Calculated properties

Calculations on Sr2LaPtO6 (Fm-3m) with r²SCAN yield an occupation n_2p per O atom of 4.9 and a mean energy of the filled oxygen 2p states measured from the Fermi level of -2.56 eV.
Calculations on CuInBi (F-43m) with r²SCAN yield an occupation n_3d per Cu atom of 9.7, a mean energy of the filled copper 3d states measured from the Fermi level of -3.38 eV, an occupation n_5s per In atom of 1.4, a mean energy of the filled indium 5s states measured from the Fermi level of -5.21 eV, an occupation n_5p per In atom of 1.9 and an occupation n_6s per Bi atom of 1.8.
Calculations on CaNiAsH2 (#194) with r²SCAN yield an occupation n_3d per Ni atom of 8.9, a mean energy of the filled nickel 3d states measured from the Fermi level of -2.51 eV, an occupation n_4s per As atom of 1.7, a mean energy of the filled arsenic 4s states measured from the Fermi level of -11.26 eV, an occupation n_4p per As atom of 4.1 and a mean energy of the filled arsenic 4p states measured from the Fermi level of -3.18 eV.
Calculations on CsNaHg2I6 (#148) with r²SCAN+rVV10 yield an occupation n_5p per Cs atom of 6.0, a normalized first moment of the occupied Cs 5p projected density of states about the VBM of -7.46 eV, an occupation n_5d per Hg atom of 10, a normalized first moment of the occupied Hg 5d projected density of states about the VBM of -6.05 eV, an occupation n_5p per I atom of 5.5 and a normalized first moment of the occupied I 5p projected density of states about the VBM of -1.13 eV.
Calculations on CdNpF6 (#225) with r²SCAN+U yield an occupation n_2p per F atom of 5.5 and a normalized first moment of the occupied F 2p projected density of states about the VBM of -3.52 eV.
With r²SCAN, we obtain for LuAgSi (P-62m) an occupation n_5d per Lu atom of 2.3, a mean energy of the filled lutetium 5d states measured from the Fermi level of -2.99 eV, an occupation n_4f per Lu atom of 14, a mean energy of the filled lutetium 4f states measured from the Fermi level of -5.13 eV, an occupation n_4d per Ag atom of 9.7 and a mean energy of the filled silver 4d states measured from the Fermi level of -5.63 eV.
With r²SCAN, we obtain for Na2CdPtO4 (P2/m) an occupation n_4d per Cd atom of 9.9, a normalized first moment of the occupied Cd 4d projected density of states about the VBM of -7.28 eV, an occupation n_5d per Pt atom of 7.7, a normalized first moment of the occupied Pt 5d projected density of states about the VBM of -4.10 eV, an occupation n_2p per O atom of 5.1 and a normalized first moment of the occupied O 2p projected density of states about the VBM of -3.49 eV.
With r²SCAN, we obtain for K4Mo2O6S2·3H2O (#15) an occupation n_1s per H atom of 0.4, a normalized first moment of the occupied H 1s projected density of states about the VBM of -6.71 eV, an occupation n_3p per S atom of 4.8 and a normalized first moment of the occupied S 3p projected density of states about the VBM of -0.61 eV.
With r²SCAN, we obtain for LiHfNiGa (#216) an occupation n_5d per Hf atom of 3.3, a normalized first moment of the occupied Hf 5d projected density of states about the VBM of -1.86 eV, an occupation n_3d per Ni atom of 8.8, a normalized first moment of the occupied Ni 3d projected density of states about the VBM of -1.95 eV, an occupation n_4s per Ga atom of 1.1 and a normalized first moment of the occupied Ga 4s projected density of states about the VBM of -6.70 eV.
Calculations on LiCaPuO5 (#15) with r²SCAN+U yield an occupation n_6d per Pu atom of 1.7, a normalized first moment of the occupied Pu 6d projected density of states about the VBM of -3.50 eV, an occupation n_5f per Pu atom of 4.7, a normalized first moment of the occupied Pu 5f projected density of states about the VBM of -1.99 eV, an occupation n_2p per O atom of 4.6 and a normalized first moment of the occupied O 2p projected density of states about the VBM of -2.25 eV.
Calculations on Cs5Au3F (#140) with r²SCAN yield an occupation n_5p per Cs atom of 6.0, a mean energy of the filled cesium 5p states measured from the Fermi level of -10.74 eV, an occupation n_5d per Au atom of 9.9, a mean energy of the filled gold 5d states measured from the Fermi level of -4.26 eV, an occupation n_2p per F atom of 5.8 and a mean energy of the filled fluorine 2p states measured from the Fermi level of -5.45 eV.
With r²SCAN, we obtain for Sc2Rh5InSi2 (P4/mbm) an occupation n_5p per In atom of 2.2, a mean energy of the filled indium 5p states measured from the Fermi level of -3.37 eV, an occupation n_3p per Si atom of 2.7 and a mean energy of the filled silicon 3p states measured from the Fermi level of -4.78 eV.
With r²SCAN+U, we obtain for Bi2NiRhO6 (#14) an occupation n_6s per Bi atom of 1.8, a mean energy of the filled bismuth 6s states measured from the Fermi level of -8.96 eV, an occupation n_6p per Bi atom of 1.3, a mean energy of the filled bismuth 6p states measured from the Fermi level of -4.67 eV, an occupation n_3d per Ni atom of 8.2 and a mean energy of the filled nickel 3d states measured from the Fermi level of -3.77 eV.
Calculations on RbGaBP2O8(OH) (#14) with r²SCAN yield an occupation n_1s per H atom of 0.3, a normalized first moment of the occupied H 1s projected density of states about the VBM of -6.81 eV, an occupation n_2p per B atom of 1.1, a normalized first moment of the occupied B 2p projected density of states about the VBM of -6.60 eV, an occupation n_3p per P atom of 1.1 and a normalized first moment of the occupied P 3p projected density of states about the VBM of -5.22 eV.
With r²SCAN+rVV10, we obtain for BaCuS3 (#4) an occupation n_5p per Ba atom of 6.0, a mean energy of the filled barium 5p states measured from the Fermi level of -12.47 eV, an occupation n_3d per Cu atom of 9.6, a mean energy of the filled copper 3d states measured from the Fermi level of -2.68 eV, an occupation n_3p per S atom of 4.8 and a mean energy of the filled sulfur 3p states measured from the Fermi level of -3.02 eV.
Calculations on La2TiVN5 (#36) with r²SCAN yield an occupation n_5d per La atom of 1.4, a normalized first moment of the occupied La 5d projected density of states about the VBM of -2.48 eV, an occupation n_4f per La atom of 0.2, a normalized first moment of the occupied La 4f projected density of states about the VBM of -1.56 eV, an occupation n_3d per Ti atom of 2.2 and a normalized first moment of the occupied Ti 3d projected density of states about the VBM of -2.35 eV.
With r²SCAN+U, we obtain for AlCrAsO6 (P-31c) an occupation n_3p per Al atom of 0.6, a mean energy of the filled aluminum 3p states measured from the Fermi level of -4.63 eV, an occupation n_3d per Cr atom of 4.0, a mean energy of the filled chromium 3d states measured from the Fermi level of -2.82 eV, an occupation n_4s per As atom of 0.7 and a mean energy of the filled arsenic 4s states measured from the Fermi level of -10.04 eV.
Calculations on La3AgMn4O12 (#3) with r²SCAN+U yield an occupation n_3d per Mn atom of 4.8, a mean energy of the filled manganese 3d states measured from the Fermi level of -4.49 eV, an occupation n_2p per O atom of 4.9 and a mean energy of the filled oxygen 2p states measured from the Fermi level of -3.60 eV.
Calculations on ZnScVO4 (C2/m) with r²SCAN+U yield an occupation n_2p per O atom of 5.1 and a normalized first moment of the occupied O 2p projected density of states about the VBM of -4.16 eV.
Calculations on Sr3Mn2VO9 (#13) with r²SCAN+U yield an occupation n_3d per Mn atom of 4.8, a normalized first moment of the occupied Mn 3d projected density of states about the VBM of -4.23 eV, an occupation n_3d per V atom of 2.9, a normalized first moment of the occupied V 3d projected density of states about the VBM of -4.82 eV, an occupation n_2p per O atom of 5.1 and a normalized first moment of the occupied O 2p projected density of states about the VBM of -3.20 eV.
Calculations on CaCu3Pt4O12 (#204) with r²SCAN yield an occupation n_3d per Cu atom of 9.2, a normalized first moment of the occupied Cu 3d projected density of states about the VBM of -2.50 eV, an occupation n_5d per Pt atom of 7.6, a normalized first moment of the occupied Pt 5d projected density of states about the VBM of -4.24 eV, an occupation n_2p per O atom of 5.0 and a normalized first moment of the occupied O 2p projected density of states about the VBM of -4.24 eV.
Calculations on CsZn2InCl6 (#15) with r²SCAN+rVV10 yield an occupation n_5p per Cs atom of 6.0, a normalized first moment of the occupied Cs 5p projected density of states about the VBM of -7.71 eV, an occupation n_3d per Zn atom of 10, a normalized first moment of the occupied Zn 3d projected density of states about the VBM of -6.53 eV, an occupation n_5s per In atom of 1.9 and a normalized first moment of the occupied In 5s projected density of states about the VBM of -2.05 eV.
With r²SCAN+rVV10, we obtain for C15H12N2O2 (P-1) an occupation n_2p per N atom of 3.6 and a normalized first moment of the occupied N 2p projected density of states about the VBM of -4.01 eV.
Calculations on Nd(S2O7)(HSO4) (P21/c) with r²SCAN yield an occupation n_2p per O atom of 4.8 and a normalized first moment of the occupied O 2p projected density of states about the VBM of -2.90 eV.
With r²SCAN, we obtain for Ni3IrZn (#14) an occupation n_3d per Ni atom of 8.8, a mean energy of the filled nickel 3d states measured from the Fermi level of -1.99 eV, an occupation n_5d per Ir atom of 8.1, a mean energy of the filled iridium 5d states measured from the Fermi level of -3.47 eV, an occupation n_3d per Zn atom of 10 and a mean energy of the filled zinc 3d states measured from the Fermi level of -7.44 eV.
Calculations on Y2Pt3Ga9 (#15) with r²SCAN yield an occupation n_4d per Y atom of 2.3, a mean energy of the filled yttrium 4d states measured from the Fermi level of -3.49 eV, an occupation n_5d per Pt atom of 8.9, a mean energy of the filled platinum 5d states measured from the Fermi level of -4.88 eV, an occupation n_4s per Ga atom of 1.1 and a mean energy of the filled gallium 4s states measured from the Fermi level of -7.50 eV.
Calculations on La6Ge2AsSe3 (#12) with r²SCAN+rVV10 yield an occupation n_5d per La atom of 1.9, an occupation n_4f per La atom of 0.2, a mean energy of the filled lanthanum 4f states measured from the Fermi level of -1.92 eV, an occupation n_4s per Ge atom of 1.3, a mean energy of the filled germanium 4s states measured from the Fermi level of -7.48 eV and an occupation n_4p per Ge atom of 3.0.
With r²SCAN, we obtain for ThAl3 (#194) an occupation n_6d per Th atom of 3.2, a mean energy of the filled thorium 6d states measured from the Fermi level of -2.53 eV, an occupation n_5f per Th atom of 0.4, a mean energy of the filled thorium 5f states measured from the Fermi level of -1.32 eV, an occupation n_3p per Al atom of 2.0 and a mean energy of the filled aluminum 3p states measured from the Fermi level of -3.30 eV.
Calculations on ZrTaAs (#62) with r²SCAN yield an occupation n_4p per As atom of 3.6 and a mean energy of the filled arsenic 4p states measured from the Fermi level of -4.92 eV.
Calculations on CaNi4SbAs2 (#123) with r²SCAN yield an occupation n_3d per Ni atom of 9.0, a mean energy of the filled nickel 3d states measured from the Fermi level of -1.97 eV, an occupation n_5s per Sb atom of 1.6, a mean energy of the filled antimony 5s states measured from the Fermi level of -10.65 eV, an occupation n_5p per Sb atom of 3.7 and a mean energy of the filled antimony 5p states measured from the Fermi level of -4.48 eV.
With r²SCAN, we obtain for V2SnC (#166) an occupation n_2p per C atom of 3.4 and a mean energy of the filled carbon 2p states measured from the Fermi level of -4.41 eV.
With r²SCAN, we obtain for Y2NbIr4Ge3 (#115) an occupation n_4d per Y atom of 2.0, a mean energy of the filled yttrium 4d states measured from the Fermi level of -2.75 eV, an occupation n_4d per Nb atom of 4.2, a mean energy of the filled niobium 4d states measured from the Fermi level of -3.01 eV, an occupation n_5d per Ir atom of 8.1 and a mean energy of the filled iridium 5d states measured from the Fermi level of -3.26 eV.